DFT results

[PBEsol ΔSCF on HSE06 geometries] 4H-SiC with SiO2 films on its polar faces, Si atom (bonded to 3 O at 1.60 to 1.61 Å and 1 F at 1.60 Å; bonded to the added F; 2.6 Å into the amorphous SiO2 from the interface at the Si face (0001) of 4H-SiC) at an O vacancy with added F (charge 0; spin moment 1 μB; 1.0 Å into the amorphous SiO2 from the interface at the Si face (0001) of 4H-SiC) in a stack (remark: atoms' shifts narrowly missed their lab check; one small model of the interface; the mean of any spin-split line; the frozen core made Si's shifts 12% too large in test molecules; includes this model's interface dipole): E_B(Si 2p) − ⟨E_B⟩(Si 2p inside defect-free 4H-SiC) = 2.82 eV
[r2SCAN ΔSCF on HSE06 geometries] SiO2 on Si(001) (model 3), Si atom (bonded to 1 H at 1.49 Å and 3 Si at 2.27 to 2.36 Å; bonded to the added H; 2.0 Å into the Si from the interface) at a Si vacancy with added H (charge +1; 3.1 Å into the Si from the interface) in a stack (remark: atoms' shifts narrowly missed their lab check; one small model of the interface; atoms move off their sites; the frozen core made Si's shifts 12% too large in test molecules): Si 2p BE shift (zero at the mean line inside defect-free Si) = 0.09 eV
[HSE06 ΔSCF] monoclinic HfO2(001) film on an amorphous SiO2 substrate, Si atom (bonded to 1 H at 1.46 Å and 3 O at 1.60 to 1.64 Å; bonded to the added H; 1.8 Å into the amorphous SiO2 from the interface) at interstitial H (charge -1; 3.1 Å into the amorphous SiO2 from the interface) in a stack (remark: atoms' shifts narrowly missed their lab check; one small model of the interface; the frozen core made Si's shifts 12% too large in test molecules): Si 2p core-electron binding energy shift (ΔCEBE), zeroed at the interior average of the amorphous SiO2 film without the defect = -1.27 eV
[r2SCAN ΔSCF on HSE06 geometries] SiO2 on InGaZnO4 (both amorphous, model 2), Si atom (bonded to 1 F at 1.57 Å and 3 O at 1.59 to 1.61 Å; bonded to the added F; 3.7 Å into the amorphous SiO2 from the interface) at an O vacancy with added 2 F (charge 0; 5.3 Å into the amorphous SiO2 from the interface) in a stack (remark: atoms' shifts narrowly missed their lab check; one small model of the interface; the frozen core made Si's shifts 12% too large in test molecules): ΔE_B(Si 2p) relative to the same atom in the defect-free system = 0.33 eV
[PBEsol ΔSCF on HSE06 geometries] pseudomorphic Si0.5Ge0.5/Si(001), Si atom (bonded to 1 H at 1.64 Å, 3 Si at 2.33 to 2.34 Å and 1 Ge at 2.56 Å; bonded to the added H; 0.4 Å into the Si0.5Ge0.5 from the interface) at interstitial H (charge -1; 0.5 Å into the Si from the interface) in a stack (remark: atoms' shifts narrowly missed their lab check; one small model of the interface; the frozen core made Si's shifts 12% too large in test molecules): ΔE_B(Si 2p) relative to the same atom in the defect-free system = -0.40 eV, contribution of initial-state effects to the silicon 2p XPS shift compared with the same atom without the defect = -0.44 eV, final-state (screening) contribution to the Si 2p binding energy shift relative to the same atom in the defect-free structure = 0.04 eV
[HSE06 ΔSCF] SiO2/Si0.75Ge0.25(110) strained to Si, Si atom (bonded to 2 O at 1.60 to 1.62 Å, 1 Cl at 2.03 Å and 1 Si at 2.32 Å; bonded to the added Cl; 1.3 Å into the amorphous SiO2 from the interface) at a Si dangling bond (backed by two O and one Si) with added Cl (charge 0; 1.8 Å into the amorphous SiO2 from the interface) in a stack (remark: atoms' shifts narrowly missed their lab check; one small model of the interface; the frozen core made Si's shifts 12% too large in test molecules; includes this model's interface dipole): Si 2p BE shift (reference: mean line position inside defect-free Si0.75Ge0.25) = 2.54 eV